Simulation summary

At the DD-PBE0 on HSE06 geometries level, Ga on Zr's site next to Hf on Zr's site in monoclinic ZrO2 (P21/c) (charge 0, spin 1/2, about C1 symmetry, nucleus: Zr with 7 O at 2.05 to 2.29 Å, 2.29 Å from the atom with the most spin) (remark: a lower, rearranged state exists) shows a quadrupole coupling eQVzz/h of ⁹¹Zr of -35.1 MHz and a net spin on the atom (in its Voronoi cell) of -0.012 electrons.
At the DD-PBE0 on HSE06 geometries level, Mg on Hf's site next to W on Hf's site in HfZrO4 (Pc) (polar orthorhombic phase, Hf and Zr in alternate (001) planes, charge -2, spin 1, about C1 symmetry, nucleus: Zr with 7 O at 2.03 to 2.26 Å, 3.4 Å from the atom with the most spin) (remark: not checked against measurements) shows a quadrupole coupling eQVzz/h of ⁹¹Zr of -19.7 MHz.